Computed values

formula; space group; system; functional; result; experiment
CsRb3K2As2; P3m1; at 1 GPa; GGA-PBEsol; wavenumber of the lowest-lying optical phonon at the Brillouin zone centre (negative if imaginary) 40.11 1/cm; -
rhombohedral B4PAsSb2; #160; -; r²SCAN; wavenumber of the lowest-lying optical phonon at the Brillouin zone centre (negative if imaginary) 82.73 1/cm; -
tetragonal CO2; #119; -; GGA-PBEsol; "wavenumber of the lowest-lying optical phonon at the Brillouin zone centre (negative if imaginary) 178.3 1/cm; ε_∞ (isotropic average) 3.082; orientationally averaged refractive index in the long-wavelength limit 1.756; birefringence (n_e − n_o) 0.000"; CO2 (solid, Pa-3): refractive index 1.41 (at 589 nm)
zinc blende MgSe; -; +3% biaxial strain in the (001) plane, other dimensions held; GGA-PBEsol; "wavenumber of the lowest-lying optical phonon at the Brillouin zone centre (negative if imaginary) 243.1 1/cm; ε_∞ (isotropic average) 4.780; orientationally averaged refractive index in the long-wavelength limit 2.186; birefringence (n_e − n_o) -0.005"; "unstrained MgSe (phase not stated): refractive index 2.48 (at 589 nm); unstrained MgSe (rock-salt, Fm-3m): electronic permittivity 5.95"
tetragonal Pb5Au2O8; #139; -; r²SCAN; wavenumber of the lowest-lying optical phonon at the Brillouin zone centre (negative if imaginary) -32.08 1/cm; -
zinc blende SiGe; -; +3.6% biaxial strain in the (111) plane; r²SCAN; "wavenumber of the lowest-lying optical phonon at the Brillouin zone centre (negative if imaginary) 383.5 1/cm; direction-averaged lattice contribution to the thermal conductivity at 300 K 91.14 W/m·K; κ_L (⊥ c, 300 K) 88.88 W/m·K; phonon thermal conductivity along the c-axis at 300 K 95.65 W/m·K; average κ_L at 300 K (isotopically pure) 134.7 W/m·K"; -
orthorhombic Zr3NiO; #63; +1% biaxial strain in the (001) plane; r²SCAN; wavenumber of the lowest-lying optical phonon at the Brillouin zone centre (negative if imaginary) 86.87 1/cm; -
tetragonal Pb2TiNbO6; #123; +2% biaxial strain in the (001) plane, other dimensions held; r²SCAN; wavenumber of the lowest-lying optical phonon at the Brillouin zone centre (negative if imaginary) -67.83 1/cm; -
rhombohedral Ga3AlP2Bi2; #160; -; PET-OMat-S (machine-learned potential); wavenumber of the lowest-lying optical phonon at the Brillouin zone centre (negative if imaginary) 26.58 1/cm; -
rhombohedral Zn5S2SeTe2; #160; +1.5% uniaxial strain along [1-100], other dimensions held; GGA-PBEsol; wavenumber of the lowest-lying optical phonon at the Brillouin zone centre (negative if imaginary) 33.27 1/cm; -
tetragonal Hf4RhIn; #123; -; r²SCAN; wavenumber of the lowest-lying optical phonon at the Brillouin zone centre (negative if imaginary) 55.55 1/cm; -
Ba2ZnSeO6; Fm-3m; -1.2% biaxial strain in the (001) plane; GGA-PBEsol; wavenumber of the lowest-lying optical phonon at the Brillouin zone centre (negative if imaginary) 95.83 1/cm; -
rhombohedral Na2PbSnCl6; #146; -3% uniaxial strain along [0001], other dimensions held; GGA-PBEsol; "wavenumber of the lowest-lying optical phonon at the Brillouin zone centre (negative if imaginary) 52.12 1/cm; ε_∞ (isotropic average) 3.831; orientationally averaged refractive index in the long-wavelength limit 1.957; birefringence (n_e − n_o) -0.019"; -
monoclinic HfZr2TiO8; #6; +3% biaxial strain in the (001) plane, other dimensions held; GGA-PBEsol; "wavenumber of the lowest-lying optical phonon at the Brillouin zone centre (negative if imaginary) -176.2 1/cm; ε_∞ (isotropic average) 3.417; orientationally averaged refractive index in the long-wavelength limit 1.849"; -
hexagonal MoRu3; #194; -; HSE; wavenumber of the lowest-lying optical phonon at the Brillouin zone centre (negative if imaginary) 118.9 1/cm; -
hexagonal NiSn; #194; -1.5% uniaxial strain along [0001]; HSEsol; wavenumber of the lowest-lying optical phonon at the Brillouin zone centre (negative if imaginary) 142.9 1/cm; -
alpha-ThSi2-type LaSi2; -; -; r²SCAN; "wavenumber of the lowest-lying optical phonon at the Brillouin zone centre (negative if imaginary) 106.7 1/cm; ρ_ph(300 K) in the ab plane 20.29 μΩ·cm; phonon-limited electrical resistivity ρ_c at 300 K 22.46 μΩ·cm; λ 0.470; electron mean free path at 300 K 7.641 nm"; resistivity 273 μΩ cm (tetragonal, ThSi2 type), resistivity 236 μΩ cm (tetragonal)
trigonal MgCd3SeTe3; #156; -1.5% uniaxial strain along [11-20]; HSE; wavenumber of the lowest-lying optical phonon at the Brillouin zone centre (negative if imaginary) 25.56 1/cm; -
tetragonal HfSi3C4; #115; -; GFN1-xTB (tight binding); wavenumber of the lowest-lying optical phonon at the Brillouin zone centre (negative if imaginary) 96.27 1/cm; -
cubic K2TaBiO6; #225; -; GGA-PBEsol; "wavenumber of the lowest-lying optical phonon at the Brillouin zone centre (negative if imaginary) 67.55 1/cm; birefringence (n_e − n_o) 0.000"; -
monoclinic SiAs; C2/m; at 3 GPa; r2SCAN+D3(BJ); wavenumber of the lowest-lying optical phonon at the Brillouin zone centre (negative if imaginary) 71.19 1/cm; -
L12-ordered CrPt3; -; +2.25% biaxial strain in the (110) plane; AM05; wavenumber of the lowest-lying optical phonon at the Brillouin zone centre (negative if imaginary) 112.9 1/cm; -
tetragonal CuGeP2; #122; +2% biaxial strain in the (001) plane, other dimensions held; GGA-PBEsol; wavenumber of the lowest-lying optical phonon at the Brillouin zone centre (negative if imaginary) 101.6 1/cm; -
tetragonal In4PN2Sb; #115; -; DFT-LDA; wavenumber of the lowest-lying optical phonon at the Brillouin zone centre (negative if imaginary) 32.72 1/cm; -